DFT results

## InGaZnO4 (amorphous, low density, 5.24 g/cm³), In atom (with a share of the trapped electrons; neighbours O at 2.11, 2.15, 2.29 and 2.42 Å; nearest metal Zn at 2.61 Å; 2.18 Å from the defect) at an O vacancy holding one H (charge -1; as H on metal; the missing O was bonded to 1 In, 1 Ga and 1 Zn; nearest metals Zn at 1.5 Å, Ga at 1.9 Å, In at 2.2 Å, Zn at 2.7 Å and In at 3.1 Å)
r2SCAN ΔSCF results
remark: not checked against measurements; a learned potential made the glass; metals trap two of the electrons, and in HSE06 such forms are almost never as stable as charge +1; without the cell's charged background, about 0.2 eV higher per unit of positive charge
XPS chemical shift ΔEb of the In 3d level relative to its mean in the defect-free film: -0.32 eV